trigonal BaCaMg2In2 in P-3m1 was studied in r2SCAN, where its average Ba Bader charge equals 1.22 e, its average Ca Bader charge equals 1.29 e, its average Mg Bader charge equals 1.13 e and its average In Bader charge equals -2.38 e.

α-CsSO2F was studied in r2SCAN, where its average Cs Bader charge equals 0.92 e, its average S Bader charge equals 2.53 e, its average O Bader charge equals -1.39 e and its average F Bader charge equals -0.68 e.

hexagonal Ti4AuGaN2 in P-6m2 was studied in r2SCAN, where its average Ti Bader charge equals 1.51 e, its average Au Bader charge equals -1.19 e, its average Ga Bader charge equals -1.00 e and its average N Bader charge equals -1.91 e.

Within r2SCAN, Li2CdGeCl6 in R3 is found to have an average Li Bader charge of 0.92 e, an average Cd Bader charge of 1.24 e, an average Ge Bader charge of 1.21 e and an average Cl Bader charge of -0.71 e.

Within r²SCAN+rVV10, monoclinic C16H17N5O2 in Cc is found to have an average C Bader charge of 0.35 e, an average H Bader charge of 0.09 e, an average O Bader charge of -1.20 e and an average N Bader charge of -0.94 e.

SrAsO3 in P1 was studied in r2SCAN, where its average Sr Bader charge equals 1.68 e, its average As Bader charge equals 2.24 e and its average O Bader charge equals -1.31 e.

Within r2SCAN, Y3NiAg2In3 in P-62m is found to have an average Y Bader charge of 1.65 e, an average Ni Bader charge of -0.89 e, an average Ag Bader charge of -1.41 e and an average In Bader charge of -0.42 e.

hexagonal Rb2Na12Te7 in P-6 was studied in r²SCAN+rVV10, where its average Rb Bader charge equals 0.78 e, its average Na Bader charge equals 0.82 e and its average Te Bader charge equals -1.63 e.

Within r²SCAN+rVV10, triclinic C17H15NO5 in P-1 is found to have an average C Bader charge of 0.18 e, an average H Bader charge of 0.08 e, an average O Bader charge of -0.91 e and an average N Bader charge of 0.36 e.

Within r2SCAN, orthorhombic CaIn6Bi in Cmmm is found to have an average Ca Bader charge of 1.34 e, an average In Bader charge of -0.14 e and an average Bi Bader charge of -0.51 e.

Within r²SCAN+U, K3Ta2MoO9 in C2/m is found to have an average K Bader charge of 0.84 e, an average Ta Bader charge of 3.01 e, an average Mo Bader charge of 2.70 e and an average O Bader charge of -1.25 e.

tetragonal AgPbRhF6 in P4_2nm was studied in r2SCAN, where its average Ag Bader charge equals 0.83 e, its average Pb Bader charge equals 1.65 e, its average Rh Bader charge equals 1.67 e and its average F Bader charge equals -0.69 e.

Within r²SCAN+rVV10, monoclinic Hg5In4Cl4 in C2/m is found to have an average Hg Bader charge of -0.13 e, an average In Bader charge of 0.84 e and an average Cl Bader charge of -0.68 e.

Within r2SCAN, orthorhombic Zr2Zn3Al in Pmm2 is found to have an average Zr Bader charge of 1.31 e, an average Zn Bader charge of -0.96 e and an average Al Bader charge of 0.27 e.

tetragonal MnAu3Zn4 in I4/mmm was studied in r2SCAN, where its average Mn Bader charge equals 0.70 e, its average Au Bader charge equals -0.79 e and its average Zn Bader charge equals 0.42 e.

monoclinic PtAgSb6 in C2/m was studied in r²SCAN+rVV10, where its average Pt Bader charge equals -0.86 e, its average Ag Bader charge equals -0.13 e and its average Sb Bader charge equals 0.16 e.

spinel CdCr2Se4 in Fd-3m was studied in r2SCAN, where its average Cd Bader charge equals 0.82 e, its average Cr Bader charge equals 1.29 e and its average Se Bader charge equals -0.85 e.

Within r2SCAN, MnNi7As2Te2 in I4/mmm is found to have an average Mn Bader charge of 0.70 e, an average Ni Bader charge of -0.06 e, an average As Bader charge of -0.13 e and an average Te Bader charge of -0.01 e.

monoclinic RbCuHfTe3 in P2_1/m was studied in r²SCAN+rVV10, where its average Rb Bader charge equals 0.79 e, its average Cu Bader charge equals 0.18 e, its average Hf Bader charge equals 1.85 e and its average Te Bader charge equals -0.94 e.

Na5VO5 in Pbcm was studied in r2SCAN, where its average Na Bader charge equals 0.86 e, its average V Bader charge equals 2.20 e and its average O Bader charge equals -1.30 e.

hexagonal Mg3RhAu2In3 in P-62m was studied in r2SCAN, where its average Mg Bader charge equals 1.59 e, its average Rh Bader charge equals -1.43 e, its average Au Bader charge equals -1.74 e and its average In Bader charge equals 0.05 e.

Within r²SCAN+rVV10, triclinic C10H10F6O in P-1 is found to have an average C Bader charge of 0.46 e, an average H Bader charge of 0.06 e, an average O Bader charge of -1.19 e and an average F Bader charge of -0.67 e.

Within r²SCAN+rVV10, CaYNi2 in R3m is found to have an average Ca Bader charge of 1.24 e, an average Y Bader charge of 0.90 e and an average Ni Bader charge of -1.07 e.

Within r2SCAN, tetragonal YPd2Sn2 in P4/nmm is found to have an average Y Bader charge of 1.76 e, an average Pd Bader charge of -0.99 e and an average Sn Bader charge of 0.11 e.

monoclinic Ba2Mg3In2 in C2/m was studied in r2SCAN, where its average Ba Bader charge equals 1.09 e, its average Mg Bader charge equals 0.85 e and its average In Bader charge equals -2.36 e.

Within r2SCAN, Na2Zn(SeO4)2·2H2O in P-1 is found to have an average Na Bader charge of 0.90 e, an average Zn Bader charge of 1.45 e, an average H Bader charge of 0.65 e, an average Se Bader charge of 2.96 e and an average O Bader charge of -1.18 e.

tetragonal RhZnAl4 in I4_1/amd was studied in r2SCAN, where its average Rh Bader charge equals -4.05 e, its average Zn Bader charge equals -2.19 e and its average Al Bader charge equals 1.56 e.

monoclinic Nd2Fe2Si2C in C2/m was studied in r2SCAN, where its average Nd Bader charge equals 1.56 e, its average Fe Bader charge equals -0.07 e, its average Si Bader charge equals -0.78 e and its average C Bader charge equals -1.43 e.

ScU3O10 in P-1 was studied in r²SCAN+U, where its average Sc Bader charge equals 2.16 e, its average U Bader charge equals 3.02 e and its average O Bader charge equals -1.12 e.

monoclinic Sr3CaNb2O9 in P2_1/c was studied in r2SCAN, where its average Sr Bader charge equals 1.63 e, its average Ca Bader charge equals 1.57 e, its average Nb Bader charge equals 2.83 e and its average O Bader charge equals -1.35 e.

orthorhombic Y2Ag3Si in Fmmm was studied in r2SCAN, where its average Y Bader charge equals 1.73 e, its average Ag Bader charge equals -0.86 e and its average Si Bader charge equals -0.87 e.

monoclinic Ca4Ag5Ge3 in Cm was studied in r2SCAN, where its average Ca Bader charge equals 1.40 e, its average Ag Bader charge equals -0.65 e and its average Ge Bader charge equals -0.78 e.